Computed values

According to LDA, zinc-blende-type AlN alloyed with Be and Si at cation fractions of 16.7% and 16.7%, respectively (relaxed lattice parameters and positions (zero stress), one Al32Be8Si8N48 SQS, no configurational averaging) (remark: not checked against measurements) has an a-axis length of 4.246 Å.